Relaxed structures from a DFT study of an ordered monolayer of the phosphonic acid C18H39O3P (R-PO(OH)2 → RPO3H* + ½ H2, R = octadecyl) on bare Cu(111)

They can include metastable forms, forms that only their symmetry keeps from distorting, and reference structures, such as a clean host or a free molecule. Many lattices were held, and may come from another functional. Learned potentials proposed many of the starting structures, and made any amorphous part.

A slab (36 C, 28 Cu, 76 H, 6 O and 2 P atoms), relaxed in rev-vdW-DF2 with the first 14 atoms held:
148
Lattice="-6.2938 6.5407 0 -3.7763 -2.1802 0 0 0 54" pbc="T T F"
Cu -3.776 -0.727 1
Cu -1.259 -0.727 1
Cu -5.035 1.453 1
Cu -2.518 1.453 1
Cu -8.811 3.634 1
Cu -6.294 3.634 1
Cu -3.776 3.634 1
Cu -2.518 -1.453 3.055
Cu -6.294 0.727 3.055
Cu -3.776 0.727 3.055
Cu -1.259 0.727 3.055
Cu -7.553 2.907 3.055
Cu -5.035 2.907 3.055
Cu -6.294 5.087 3.055
Cu -7.541 4.369 5.108
Cu -5.01 4.364 5.142
Cu -5.04 -0.002 5.201
Cu -2.535 -0.011 5.175
Cu -0.011 -0.001 5.155
Cu -6.278 2.162 5.168
Cu -3.777 2.187 5.154
Cu -8.78 3.624 7.137
Cu -2.553 1.433 7.216
Cu -6.235 3.65 7.154
Cu -7.561 5.804 7.226
Cu -3.838 -0.775 7.284
Cu -5.034 1.465 7.277
Cu -3.741 3.687 7.283
O -7.895 4.579 8.872
O -3.778 1.361 9.02
O -4.029 -1.41 9.381
O -7.268 1.672 9.404
P -9.011 4.556 9.943
H -4.663 4.651 9.985
H -5.048 -0.527 10.051
P -3.406 2.449 10.051
O -5.419 5.23 10.387
O -5.757 -0.047 10.634
H -2.055 -0.058 11.144
H -5.451 2.754 11.201
C -2.215 -1.109 11.429
C -4.435 2.473 11.53
H -7.522 5.018 11.707
H -4.5 1.445 11.919
H -7.491 2.249 12.18
H -4.21 -0.868 12.257
C -3.21 -1.19 12.595
C -3.921 3.435 12.613
H -9.611 4.304 12.935
H -2.961 3.06 13.013
H -5.88 3.983 13.332
H -2.54 0.711 13.368
C -2.774 -0.298 13.76
C -4.93 3.595 13.751
H -1.827 -0.68 14.189
H -5.169 2.602 14.179
H -4.773 0.197 14.411
H -7.957 3.331 14.425
C -3.827 -0.171 14.859
C -4.449 4.529 14.861
H -4.061 -1.17 15.276
H -7.289 1.948 15.3
H -6.415 5.131 15.524
H -3.137 1.756 15.555
C -3.406 0.771 15.986
C -5.481 4.733 15.97
H -5.751 3.753 16.408
H -2.479 0.388 16.457
H -5.4 1.355 16.588
H -8.503 4.47 16.637
C -4.474 0.968 17.06
C -8.791 3.496 17.078
H -4.747 -0.012 17.496
H -7.869 3.091 17.542
H -0.696 -0.237 17.694
H -3.754 2.895 17.734
C -4.04 1.92 18.174
C -6.068 5.904 18.162
H -6.355 4.932 18.607
H -3.121 1.525 18.651
H -2.798 -0.897 18.825
H -6.025 2.54 18.771
C -5.106 2.141 19.246
C -9.39 4.675 19.27
H -5.395 1.167 19.686
H -8.475 4.269 19.746
H -1.297 0.96 19.864
H -4.364 4.061 19.916
C -4.16 -1.628 20.341
C -4.662 3.09 20.358
H -3.747 2.686 20.837
H -6.977 6.123 20.783
H -6.642 3.731 20.947
H -3.403 0.287 21.011
C -5.728 3.324 21.426
C -3.708 -0.681 21.452
H -2.799 -1.092 21.935
H -6.027 2.354 21.867
H -5.686 -0.028 22.036
H -8.753 3.06 22.098
C -4.776 -0.439 22.518
C -5.28 4.271 22.539
H -1.307 0.772 22.958
H -4.37 3.862 23.021
H -7.257 4.923 23.125
H -4.022 1.475 23.193
C -4.327 0.506 23.632
C -6.348 4.51 23.605
H -6.654 3.541 24.044
H -3.418 0.094 24.114
H -6.305 1.153 24.219
H -9.368 4.242 24.281
C -5.395 0.743 24.699
C -5.896 5.453 24.719
H -1.922 1.953 25.137
H -4.985 5.041 25.197
H -1.578 -0.441 25.313
H -4.654 2.66 25.381
C -4.948 1.686 25.816
C -6.959 5.69 25.79
H -7.26 4.72 26.229
H -4.033 1.28 26.29
H -6.929 2.313 26.411
H -3.699 -1.114 26.463
C -0.21 0.092 26.901
C -6.015 1.906 26.887
H -6.31 0.929 27.314
H -9.358 4.049 27.363
H -2.182 0.719 27.532
H -5.282 3.818 27.588
C -1.259 0.313 27.99
C -5.576 2.84 28.013
H -1.544 -0.662 28.427
H -4.664 2.433 28.491
H -7.554 3.469 28.597
H -4.306 0.05 28.661
C -4.569 -0.928 29.101
C -6.651 3.049 29.078
H -3.632 -1.322 29.537
H -6.956 2.068 29.482
H -2.767 1.854 29.806
H -5.924 4.956 29.858
C -1.825 1.447 30.208
C -6.215 3.958 30.225
H -2.064 0.492 30.703
H -5.346 3.536 30.757
H -5.239 -0.036 30.979
H -7.023 4.093 30.961
